First-principles data

Hf₂Pd₃Au₄ (C2/m) by DFT-LDA -> calculated bandgap energy 0.00 eV
C40 titanium disilicide, +2% biaxial strain in the (10-10) plane by HSE06 hybrid DFT -> density of electronic states g(E) within roughly 0.2 eV on either side of the Fermi level 0.316 states/eV per atom, E_strain 13.78 meV atom⁻¹, mean in-plane stress σ_∥ (positive = tensile) 7.749 GPa
Fe₂Al₃ (I4/mmm) by r2SCAN meta-GGA -> a-axis lattice constant 2.917 Å, cell parameter along the c axis 14.21 Å, density 5.292 g/cc, avg. NN distance r_NN 2.428 Å
CuZnO2 (P3m1) by SOGGA -> density of electronic states g(E) within roughly 0.2 eV on either side of the Fermi level 0.679 states/eV per atom, ⟨v_F⟩ 2.160 10⁵ m/s
CoNi2Cu3Al6 (Pm), +3% biaxial strain in the (001) plane by HSE06 hybrid DFT -> calculated bandgap energy 0.00 eV
CuAl₃P₂Te₂ (P4̄m2) by PBEsol+U+SOC -> V/N 23.6 A^3/atom
ZnIn₂GeAs₄ (I4̄2m) by r2SCAN meta-GGA (remark: doubtful: the gap is so narrow that the bands may be inverted) -> m_e* 0.02 mₑ
ordered SbScSe₁.₅Te₁.₅ (R3m), -1.5% biaxial strain in the (0001) plane by HSE06+D3 -> lattice strain perpendicular to the (0001) planes 0.990 %